Simulation summary

formula; space group; method; result
Y5Zn4Ga; P4/mmm; r²SCAN; g(EF) 0.82 per eV per atom
ZrPdAgZn; F-43m; r²SCAN; "real permittivity ε′ at 633 nm 2.8; imaginary part of the dielectric constant at a wavelength of 633 nm 11"
Zr₂MnPd; P4/mmm; r²SCAN; magnetic moment 0.45 μB/atom
K₃MgPu₂O₉; P-3m1; r²SCAN shifted to the HSE06 gap; "ordinary-ray index of refraction at a wavelength of 589 nm 2.35; refractive index nc at 589 nm 2.40"
Sr3Ag2Sn; Cmmm; r²SCAN; "mean net atomic charge of Sr from Bader analysis 1.31 e; mean net atomic charge of Ag from Bader analysis -1.16 e; mean net atomic charge of Sn from Bader analysis -1.63 e"
Ca₂ZrVO₆; P2₁/c; r²SCAN+U; "NN V–O separation 1.90 Å; NN Zr–O separation 2.06 Å; NN Ca–O separation 2.34 Å"
RbLa₂CoO₅; P4/mbm; r²SCAN+U; "in-plane (ab) hole effective mass 7.7 m_e; hole effective mass along the c axis 2.9 m_e"
MgB2C2; Pnnm; GW (G0W0@r²SCAN); "theoretical direct band gap 2.80 eV; Z factor at the valence band edge 0.78; quasiparticle renormalization factor Z at the CBM 0.79"
Ni₁₃Ir₃; Amm2; r²SCAN; theoretical band-gap energy (incl. SOC) 0.00 eV
Zr₃Fe₈Zn; R3m; r²SCAN; "μ_0M_s 1.01 T; P(EF) -27 %"
ordered In₀.₈₇₅Ga₀.₁₂₅; Fm-3m; r²SCAN; "real permittivity ε′ at 633 nm -43; imaginary part of the dielectric constant at a wavelength of 633 nm 16"
Sc₆CO₃N₂; C2/m; r²SCAN; "stiffness coefficient c11 391 GPa; stiffness coefficient c12 96.3 GPa; stiffness coefficient c13 96.5 GPa; stiffness coefficient c22 391 GPa; stiffness coefficient c23 97.1 GPa; stiffness coefficient c33 365 GPa"